Within r2SCAN meta-GGA, BaSr3Ca8 [Cm, monoclinic] is found to have a magnetization M of 0.0 μB/atom. Within r2SCAN+SOC, VMnFe4Si2 [R-3m, rhombohedral] is found to have an orbital contribution to the Mn magnetic moment with spins oriented along the c axis of 0.014 μB and an orbital moment of Mn for a-axis magnetisation of 0.016 μB. Within r2SCAN meta-GGA, Y8SnBi5 [I-4, tetragonal] is found to have a Curie temperature of 459 K. Within r2SCAN meta-GGA, La8In2Ga [Immm, orthorhombic] is found to have a Ga quadrupolar coupling magnitude of 22.2 MHz and a position of the highest-frequency peak in the gallium NQR spectrum of 11.9 MHz.